- Cd₂SSe [R3m]: GGA-PBEsol shear modulus (Hill average) 16.41 GPa, Young's modulus (Hill average) 44.91 GPa, elastic constant C11 84.02 GPa, elastic constant C12 45.41 GPa, elastic constant C13 40.67 GPa
- BaCdBiF (barium cadmium bismuth fluoride) [P4/nmm]: PET-MAD-S 1.6 (machine-learned potential) (remark: doubtful: the cell is unstable against strain in DFT) shear modulus (Hill average) 17.50 GPa, Young's modulus (Hill average) 45.16 GPa, elastic constant C11 77.87 GPa, elastic constant C12 14.08 GPa, elastic constant C13 28.34 GPa, elastic constant C33 37.80 GPa
- Sn2GeSi5 [Pmm2]: PET-OMAD-S (machine-learned potential) shear modulus (Hill average) 34.73 GPa, Young's modulus (Hill average) 89.17 GPa
- In₂AlSb₃ (indium aluminum antimonide) [P3m1]: revPBE+D3(BJ) shear modulus (Hill average) 22.85 GPa, Young's modulus (Hill average) 59.11 GPa, elastic constant C11 82.61 GPa, elastic constant C12 32.45 GPa, elastic constant C13 27.53 GPa
- AlB2As3 [P3m1]: r²SCAN shear modulus (Hill average) 80.88 GPa, Young's modulus (Hill average) 193.2 GPa, elastic constant C11 213.7 GPa, elastic constant C12 42.22 GPa, elastic constant C13 42.41 GPa
- NaCl (sodium chloride), constrained to the AgCl lattice: revPBE shear modulus (Hill average) 14.51 GPa, Young's modulus (Hill average) 36.54 GPa, elastic constant C11 50.12 GPa, elastic constant C12 12.87 GPa, elastic constant C44 12.27 GPa [experiment: unstrained NaCl (Fm-3m): shear modulus = 15 GPa (300 K), C11 = 49.1 GPa (293 K), C44 = 12.75 GPa; unstrained NaCl (cubic, Fm-3m): Young's modulus = 38 GPa (293 K, polycrystal average from single-crystal data), C12 = 12.88 GPa (single crystal, 298 K)]
- PbSiC₂ [P6₃mc]: GGA-PBE shear modulus (Hill average) 92.89 GPa, Young's modulus (Hill average) 226.1 GPa, elastic constant C11 262.8 GPa, elastic constant C12 73.20 GPa, elastic constant C13 51.12 GPa
- zincblende cadmium sulfide: PET-OMAD-S (machine-learned potential) shear modulus (Hill average) 16.37 GPa, Young's modulus (Hill average) 45.01 GPa, elastic constant C11 72.04 GPa, elastic constant C12 54.06 GPa, elastic constant C44 24.43 GPa, Poisson's ratio (Hill average) 0.375 [experiment: CdS (P63mc): shear modulus = 15 GPa, Young's modulus = 45 GPa, Poisson's ratio = 0.38]
- Sn2GeGa [Cm]: PET-MAD-S 1.6 (machine-learned potential) shear modulus (Hill average) 21.66 GPa, Young's modulus (Hill average) 57.49 GPa, Poisson's ratio (Hill average) 0.327, longitudinal speed of sound in a polycrystal 3.505 km/s, transverse speed of sound in a polycrystal 1.776 km/s, elastic Debye temperature 208.5 K
- NaInW₂O₈ (sodium indium tungstate) [P2]: PET-OMAD-S+D3(BJ) (machine-learned potential) shear modulus (Hill average) 44.95 GPa, Young's modulus (Hill average) 119.8 GPa, Poisson's ratio (Hill average) 0.333, longitudinal speed of sound in a polycrystal 4.948 km/s, transverse speed of sound in a polycrystal 2.475 km/s, elastic Debye temperature 361.6 K
- CdZn₂SeTe₂ [P3m1]: PET-MAD-S 1.6 (machine-learned potential) shear modulus (Hill average) 19.75 GPa, Young's modulus (Hill average) 51.75 GPa, elastic constant C11 72.87 GPa, elastic constant C12 28.79 GPa, elastic constant C13 29.61 GPa, elastic constant C33 87.89 GPa
- Ga₃P₂Sb [P3m1]: r²SCAN shear modulus (Hill average) 46.62 GPa, Young's modulus (Hill average) 115.1 GPa, elastic constant C11 139.4 GPa, elastic constant C12 40.03 GPa, elastic constant C13 33.30 GPa, elastic constant C33 157.5 GPa